Simulation summary

Formula; Symmetry; Case; Functional; Remark; Result
gas-phase reaction Al(CH3CH(CH2)CH3)2Br → Al(CH3CH(CH2)CH3)(CH3)Br + CH3CHCH2; -; -; RPBE//PBE0-D3(BJ); the same calculation in ωB97M-V missed its lab check on main-group barriers; one-step enthalpy of activation, 298 K 134.7 kJ/mol
gas-phase reaction Sn(NMe2) → Sn + NMe2; -; -; a collision-limit estimate on CCSD(T)//PBE0-D3(BJ); "not checked against measurements; spin-orbit coupling is treated only roughly"; "upper-limit estimate of log10(k∞ / s⁻¹) at T = 200 °C -9.8; upper-limit estimate of log10(k∞ / s⁻¹) at T = 300 °C -5.3; upper-limit estimate of log10(k∞ / s⁻¹) at T = 400 °C -2.2"
bare wurtzite ZnO(10-10); -; ordered monolayer of the phosphonic acid C12H27O3P (R-PO(OH)2 → RPO3H* + H*, R = dodecyl, H* on a surface anion), 2.39 molecules/nm², 2 per cell; rev-vdW-DF2; "this kind of calculation missed its lab check; such changes were mostly too negative"; change in work function after coating, taken as the vacuum-level step with band bending neglected -0.47 eV
an isolated pair of neutral He and Sr atoms; -; lowest electronic state found, relative to the separate atoms; scalar-relativistic CCSD(T); not checked against measurements; "potential energy of interaction with the atoms 0.07 Å apart 9116.5 eV; potential energy of interaction with the atoms 0.1 Å apart 5342.4 eV; potential energy of interaction with the atoms 0.125 Å apart 3714.1 eV; potential energy of interaction with the atoms 0.15 Å apart 2695.6 eV; potential energy of interaction with the atoms 0.2 Å apart 1556.3 eV; potential energy of interaction with the atoms 0.25 Å apart 992.7 eV"
gas-phase electron-impact dissociative ionization e + WFCl2 → WCl2⁺ + F + 2e; -; -; CCSD(T)//ωB97X-D3(BJ); not checked against measurements; Eth (thermochemical, 0 K) 13.66 eV
an isolated pair of neutral Ca and W atoms; -; lowest electronic state found, classical scattering by the repulsive part of the potential, by centre-of-mass energy; scalar-relativistic ωB97M-V; not checked against measurements; "σm at 100 eV 4.22 Å²; σm at 300 eV 2.64 Å²; σm at 1000 eV 1.45 Å²; σm at 3000 eV 0.762 Å²"
amorphous In-Ga-O with In:Ga = 1:5; -; "Ga atom (bonded to 5 O; 2.27 Å from the defect) at interstitial H (charge -1; as a hydroxyl; nearest metals Ga at 2.3 Å, Ga at 2.4 Å, In at 2.6 Å, Ga at 2.8 Å and Ga at 3.0 Å)"; r2SCAN; "such values missed their lab check; a learned potential made the glass; metals trap two of the electrons, and in HSE06 such forms are almost never as stable as charge +1"; "⁷¹Ga quadrupole coupling constant (C_Q) -30.3 MHz; asymmetry parameter η of the electric field gradient tensor 0.75"
low quartz (SiO2); -; Va_Si, charge -3, spin 1/2, about C1 symmetry, nucleus: Si with 4 O at 1.61 to 1.64 Å, 1.61 Å from the atom with the most spin; HSE06; "HSE06, which gave the structure, may spread the hole too far; the isotropic part lacks core polarization"; "smallest-magnitude principal value of the ²⁹Si hyperfine tensor 34.0 MHz; ²⁹Si A-tensor principal component of second-largest magnitude 38.5 MHz; largest-magnitude principal value of the ²⁹Si hyperfine tensor 40.3 MHz"
additional ruthenium atom in an amorphous SiBCN matrix containing 8% hydrogen; -; averaged over the lowest-energy site in each cell; r²SCAN+rVV10 on r²SCAN geometries; "not checked against measurements; the glass is a bond-switching model; the guest binds to a flaw of the glass in some cells"; (−/0) charge transition level above the VBM 1.96 eV
antiparallel bilayer of HfS2 with its upper layer shifted 1/6 of the cell's long diagonal from AbC CbA stacking; -; at +4% biaxial strain, sites lettered from the bottom, anions in capitals, AbC AcB is at 1/3; r²SCAN+rVV10; not checked against measurements; "energy measured from that of the AbC AcB stacking sequence 40.02 meV per unit cell; interlayer spacing d (between the facing atomic planes) 3.406 angstrom; electrostatic potential difference (vacuum above minus vacuum below) 1.6 mV"
Si-I; -; Ge_i, charge +1, spin 1/2, about C3v symmetry, nucleus: Si with 4 Si at 2.35 to 2.36 Å, 5.76 Å from the atom with the most spin, mean of 3 alike; PBEsol on HSE06 geometries; "this charge is never the stable one; probably depends on the cell's size; the isotropic part lacks core polarization"; "²⁹Si Fermi contact term -31.1 MHz; silicon-29 dipolar hyperfine coupling constant (A∥ − A_iso)/2 -0.15 MHz"
O vacancy in amorphous In–Ga–Zn–O with a cation ratio In:Ga:Zn of 2:3:1; -; averaged across sites, EF at the CBM, relative to half the O2 energy; r2SCAN; "a learned potential made the glass; not checked against measurements; some of its traps are shallow in r2SCAN, and may ionise in a larger cell"; charged-state formation energy (q = 0) 3.66 eV
amorphous InGaZnO4; -; In atom (bonded to 6 O at 2.10 to 2.35 Å), melt-quench model no. 3, without defects; r2SCAN; "such values missed their lab check, which had only other elements; a learned potential made the glass"; "¹¹⁵In quadrupolar coupling constant C_Q 128 MHz; asymmetry parameter η of the electric field gradient tensor 0.35"
amorphous In-Ga-O with In:Ga = 3:1; -; "O atom (bonded to 2 In and 1 Ga; 2.86 Å from the defect) at an O vacancy (charge +2; the missing O was bonded to 1 In and 2 Ga; nearest metals Ga at 2.1 Å, In at 2.3 Å, Ga at 2.8 Å, In at 3.4 Å and Ga at 3.4 Å)"; r2SCAN; "such values missed their lab check; a learned potential made the glass; includes a lasting rearrangement of the glass"; "C_Q(¹⁷O) 6.22 MHz; asymmetry parameter η of the electric field gradient tensor 0.25"
SiH2 adsorbate on the Ni/Si-terminated NiSi(111) facet; -; -; optB88-vdW//rev-vdW-DF2; the same calculation in rev-vdW-DF2 missed its lab check; E_f (vs. SiH4(g), H2(g)) -0.67 eV
gaseous GaCl2(NSi2H6)⁻; -; doublet, anion of: dichloro(disilylamido)gallium; ωB97X-D3(BJ); -; "Ga–Cl distance (center to ligand) 2.259 angstrom; gallium–nitrogen distance 1.929 angstrom; Cl–Ga–Cl interatomic angle 109 deg; smallest angle between Ga–Cl and Ga–N bonds at the same Ga atom 104 deg; largest Cl–Ga–N bond angle 105 deg"
fragmentation of adsorbed Al(C2H5)2F into Al(C2H5)F and C2H5 adspecies on Al-terminated RuAl(100); -; -; harmonic transition-state theory on rev-vdW-DF2; this method missed its lab check on barriers; "log10 of the forward rate coefficient in s⁻¹ at 200 °C 3.6; log10 of the forward rate coefficient in s⁻¹ at 300 °C 5.2; log10 of the forward rate coefficient in s⁻¹ at 400 °C 6.3; common logarithm of the rate constant of the back reaction in s⁻¹ per site, at 300 °C and unit coverages 8.2; log10 of the reaction probability per incident gas molecule at 300 °C 0.0"
amorphous In-Zn oxide (In:Zn = 1:5); -; "metal with the most spin at interstitial H (charge 0; with a neutral H atom or a hole on O)"; HSE06 on r²SCAN geometries; "a learned potential made the glass; the isotropic part lacks core polarization; such forms are almost never the stable ones; some sites aren't minima in HSE06; some sites ionize in HSE06"; "isotropic ⁶⁷Zn hyperfine coupling (mean over 10 sites where that is Zn) -39.0 MHz; isotropic ⁶⁷Zn hyperfine coupling (lowest of 10 sites where that is Zn) -58.0 MHz; isotropic ⁶⁷Zn hyperfine coupling (highest of 10 sites where that is Zn) 5.0 MHz; scatter (1σ) of the isotropic ⁶⁷Zn hyperfine coupling (over 10 sites where that is Zn) 22 MHz"
SiH3I/C54-TiSi2(111) (Si-terminated); -; -; detailed balance with unit sticking on optB88-vdW//rev-vdW-DF2; "the same calculation in rev-vdW-DF2 missed its lab check on binding energies; a pose with a barely broken bond is lower; some starts fell apart, so it may be short-lived"; "log10 of the desorption rate constant in s⁻¹ at 200 °C 11.2; log10 of the desorption rate constant in s⁻¹ at 300 °C 11.8; log10 of the desorption rate constant in s⁻¹ at 400 °C 12.2"
hydroxylated α-Al2O3(0001) surface with 15.3 bridging OH groups per nm²; -; "surface O atom (bonded to H and 2 Al, and to Hf of the adsorbate; donating an H bond to O; level with the adsorbate-free surface's top heavy atom) beside the adsorbed product of the step O-Hf(NEtMe)3* + H2O → O-Hf(NEtMe)2(OH)* + HNEtMe (earlier: Hf(NEtMe)4 binds at O-H and loses NEtMe as HNEtMe), adsorption density 0.73 nm⁻²"; r²SCAN+rVV10; the product may have lower forms; "r(O-H) 0.98 angstrom; d_min(O–Al) 1.88 angstrom; length of the longest oxygen–aluminum bond 1.98 angstrom; O–Hf bond length to the adsorbate 2.30 angstrom; H···O distance of the donated hydrogen bond 1.81 angstrom"
monoclinic HfO2; P21/c; interstitial Hf, net spin 1 μB at charge +3 and 0 μB at charge +2; HSE06; "the host also self-traps holes; such values missed their lab check"; photoluminescence linewidth at 0 K for recombination of a valence-band hole with the defect in charge state +2 0.45 eV
amorphous Al2O3 on amorphous In3GaZn2O8; -; "O atom (bonded to 3 Al at 1.77 to 2.09 Å; 0.4 Å into the amorphous Al2O3 from the interface) in a stack"; r²SCAN ΔSCF on HSE06 geometries; "atoms' shifts narrowly missed their lab check; one small model of the interface; includes this model's interface dipole"; EB − ⟨EB⟩ for O 1s (average taken inside the amorphous In3GaZn2O8) 0.95 eV
interstitial O in amorphous In-Ga-Zn oxide (In:Ga:Zn = 4:1:1); -; at a site where it rests at charge 0 as a peroxide ion, with O bonded to Zn at 2.08 Å, In at 2.16 Å, and O bonded to In at 2.18 Å, In at 2.31 Å, Zn at 2.36 Å, Fermi level at the conduction band minimum, against ½O2; r2SCAN; "a learned potential made the glass; not checked against measurements, and a related check on crystals missed; a single hole may be bound too weakly; one site in one model"; charged-state formation energy (q = -1) 0.37 eV
amorphous phase of In-Ga-Zn-O with 5:1:6 cation stoichiometry; -; "In atom (bonded to 5 O; to 6 O without the defect; 2.56 Å from the defect) at an O vacancy holding two H (charge +2; as one H on metal and a hydroxyl; the missing O was bonded to 1 In, 1 Ga and 1 Zn; nearest metals Zn at 1.7 Å, Ga at 2.0 Å, In at 2.8 Å, Zn at 3.3 Å and Zn at 3.3 Å)"; r2SCAN; "not checked against measurements; a learned potential made the glass; without the cell's charged background, about 0.2 eV higher per unit of positive charge; with the core hole its sign may differ"; "initial-state In 1s core-level binding energy shift relative to the In average in the defect-free film 0.15 eV; initial-state chemical shift of the In 1s XPS binding energy from the same atom's defect-free value 0.14 eV"